DFT results

| Compound | Symmetry | System | Functional | Remark | Result |
|---|---|---|---|---|---|
| bixbyite indium sesquioxide | - | Ru substituting for In, charge +1, spin 1, on the In site with 6 O at a mean 2.18 Å, about Ci symmetry, nucleus: Ru with 6 O at 1.97 to 2.05 Å, part of the defect and with the most spin | r2SCAN on HSE06 geometries | not checked against measurements | ¹⁰¹Ru nuclear quadrupole coupling constant e²qQ/h 141 MHz |
| the reaction CHCHCCHCH* → CHCHCCHC* + H* on Ir(100) | - | - | rev-vdW-DF2 | not checked against measurements | reaction energy relative to isolated adsorbed species, without coadsorbate interactions 0.44 eV |
| amorphous In-Ga-Zn oxide (In:Ga:Zn = 1:4:1) | - | Ga atom (bonded to 5 O and 1 H; to 5 O without the defect; 1.83 Å from the defect) at interstitial H (charge -1; as H on metal; nearest metals Zn at 1.6 Å, Ga at 1.8 Å, Ga at 2.4 Å, Ga at 2.8 Å and Ga at 2.9 Å) | r²SCAN | such values missed their lab check; a learned potential made the glass; usually not the lowest form at this charge; includes a lasting rearrangement of the glass | ⁷¹Ga C_Q -11.0 MHz; quadrupolar asymmetry parameter η$_Q$ 0.52 |
| N$_2$H$_4$* + I* -> NH$_2$NH* + HI* on Cu (111) | - | - | harmonic transition-state theory on RPBE//rev-vdW-DF2 | the path's real top is probably higher; a lower minimum lies just before the saddle; only an estimate, as no saddle converged | log10 of the forward rate coefficient in s⁻¹ per surface site at 200 °C, for unit coverages of the reactants -6.8; log10 of the forward rate coefficient in s⁻¹ per surface site at 300 °C, for unit coverages of the reactants -3.4; log10 of the forward rate coefficient in s⁻¹ per surface site at 400 °C, for unit coverages of the reactants -1.0 |
| the gas-phase oxidative addition Mo(C6H6)(CO)2 + CH3OH → MoH(C6H6)(CH3O)(CO)2 | - | - | PW6B95-D3(BJ)//ωB97X-D3(BJ) | the same calculation in ωB97M-V missed its lab check on transition metals' reaction enthalpies; the path may end in a higher isomer of the product | enthalpy of reaction at 298 K -53.7 kJ mol⁻¹ |
| monoclinic hafnium dioxide | P2$_1$/c | Sn substituting for Hf paired with H at an interstitial site, spin state with total moment 1 μB for defect charge -2 and 0 μB for defect charge -3 | HISS | one charge is never the lowest (negative U); the pair isn't bound at some charges; such values missed their lab check | E(q = -2, R$_{eq}$ of q = -3) − E(q = -2, R$_{eq}$ of q = -2) 1.34 eV; dimensionless Huang–Rhys coupling constant S for the defect relaxing in charge state -2 from its charge -3 geometry 35; effective phonon energy at charge -2, -2/-3 configuration coordinate 33 meV; E(q = -3, R$_{eq}$ of q = -2) − E(q = -3, R$_{eq}$ of q = -3) 1.33 eV; dimensionless Huang–Rhys coupling constant S for the defect relaxing in charge state -3 from its charge -2 geometry 37; effective phonon energy at charge -3, -2/-3 configuration coordinate 32 meV |
| amorphous 1:1:2 indium-gallium-zinc oxide | - | O atom (bonded to 4 Zn; 3.94 Å from the defect) at interstitial H (charge +1; as a hydroxyl; nearest metals Zn at 2.4 Å, In at 2.6 Å, In at 2.7 Å, Zn at 2.9 Å and Zn at 3.0 Å) | r²SCAN | such values missed their lab check; a learned potential made the glass | ¹⁷O C_Q 3.33 MHz; quadrupolar asymmetry parameter η$_Q$ 0.54 |
| amorphous 1:3:6 indium-gallium-zinc oxide | - | O atom (bonded to 2 In and 2 Zn; 2.38 Å from the defect) at an O vacancy holding two H (charge +2; as one H on metal and a hydroxyl; the missing O was bonded to 1 Ga and 3 Zn; nearest metals Ga at 1.6 Å, Zn at 2.1 Å, Zn at 2.1 Å, Zn at 2.6 Å and In at 3.4 Å) | LAK on r2SCAN geometries | such values missed their lab check; a learned potential made the glass | ¹⁷O C_Q 1.63 MHz |